DFT results

HSE run on Cs2MgGeS4 (space group I-42m) finished: V/N = 29 Å³/atom